Simulation summary

When a cobalt-on-iron substitution (site 2 of 2) in tetragonal Al$_4$Fe$_8$U in No. 139 (6.25% Co-doped) is calculated with PBEsol+SOC (remark: doubtful: differences from other cells or methods may come from unequal k-meshes, smearings or other settings), the net magnetic moment of the simulation cell (spin only) is 20.62 μB.

We ran r2SCAN on As substituting for Zn in ZnN6 in C2 (1 in 4) and found that its net magnetic moment of the simulation cell (spin only) is 1 μB and its max. atomic spin moment m$_s$ is 0.253 μB.

When a titanium-on-aluminum substitution (site 2 of 5) in monoclinic Al$_5$GaAs$_3$Sb$_3$ in No. 6 (1/20 substitution) is calculated with PBEsol, the net magnetic moment of the simulation cell (spin only) is 1 μB and the max. atomic spin moment m$_s$ is 0.772 μB.

We ran LDA on an iron-on-platinum substitution in trigonal PtZrS$_3$Te in No. 156 (1/4 substitution) (remark: doubtful: the moment doesn't fit the electron count, so bands are partly filled on this k-mesh) and found that its net magnetic moment of the simulation cell (spin only) is 2.898 μB and its max. atomic spin moment m$_s$ is 2.293 μB.

When a hafnium-on-aluminum substitution in inverse Heusler AlCoMn$_2$ in No. 216 (1/8 substitution) is calculated with PBEsol (remark: doubtful: the moment doesn't fit the electron count, so bands are partly filled on this k-mesh), the net magnetic moment of the simulation cell (spin only) is 16.85 μB and the max. atomic spin moment m$_s$ is 2.506 μB.

We ran TASK on a neutral niobium antisite on the tellurium site in monoclinic NbTeBr$_3$ in No. 13 (40 atoms per supercell) and found that its net magnetic moment of the simulation cell (spin only) is 1.001 μB and its max. atomic spin moment m$_s$ is 0.949 μB.

We ran SCAN+rVV10 on Sb substituting for Fe (15-fold site) in Fe5Si3 in P63/mcm (1 in 20) (remark: doubtful) and found that its net magnetic moment of the simulation cell (spin only) is 33 μB.

We ran rSCAN on an iridium-on-germanium substitution in α-quartz germanium oxide (1/9 substitution) and found that its net magnetic moment of the simulation cell (spin only) is 1 μB and its max. atomic spin moment m$_s$ is 0.643 μB.